First-principles data

Crystal; Symmetry; Case; Theory; Remark; Result
Co₅Ru₄NbTa₂; No. 6; neutral V_Ru center (next to 6 Co, 1 Nb, 2 Ru and 3 Ta), relative to the pure elements, supercell of 24 atoms; PET-OMat-S (machine-learned potential); -; defect formation energy 1.89 eV
VZrHfS₆; No. 149; 2D slab, N = 2 layers; LDA; -; "density of states within about 0.2 eV of the Fermi energy 0.523 states/eV per atom; spin polarisation near the Fermi level 98.23 %; largest local magnetic moment (spin contribution) 0.939 μB"
Ca₅SrS₆(010) surface; No. 12; slab thickness = 6.0 Å; r2SCAN+D3(BJ)-ATM; -; electron affinity (EA) 2.47 eV
Zr₃O; No. 182; H_O center, substituted fraction x = 1/6; r2SCAN; -; "a-axis length 5.654 Å; c 5.201 Å; ⟨dNN⟩ (dopant site, 6-fold coordination) 2.308 Å; lattice volume change on a per-atom basis 0.218 %"
InPdPtLa(11-20) surface; No. 160; slab thickness = 4.6 Å; r2SCAN; -; "mean nearest-neighbour (NN) spacing 2.781 Å; z_max − z_min of the slab's atomic positions 2.667 Å; shortest nearest-neighbor distance 2.717 Å"
TlKCl₂; No. 166; neutral V_Tl center, relative to the pure elements, supercell of 28 atoms; HSE06; doubtful: it includes the strain energy of another functional's geometry; defect formation energy 3.13 eV
VAgCs₂S₄(010) surface; No. 70; slab thickness = 13.9 Å; r2SCAN; -; IP 4.55 eV
Al₄Mo; No. 8; Cd_Mo center (10-fold site), substituted fraction x = 1/6; PBEsol; -; density of states within about 0.4 eV of the Fermi energy 0.321 states/eV per atom
Cu₂Zr₂GeSiP₂; No. 115; neutral Zrᵢ center, calculated in a cell of 32 atoms; HSE06; -; density of states within about 0.4 eV of the Fermi energy 0.220 states/eV per atom
SrNiSi3; I4mm; (100) surface, 6.2 Å film; r2SCAN; -; surface energy per unit area 1.01 J m⁻²
MgPbSnS3; P3m1; (11-20) surface, 4.0 Å film; SCAN+rVV10; -; electron affinity (EA) 2.72 eV
Al₂Cu₂Co₂TiHf; No. 115; neutral V_Al center (8-fold site), calculated in a cell of 32 atoms; optPBE-vdW; -; density of states within about 0.4 eV of the Fermi energy 0.740 states/eV per atom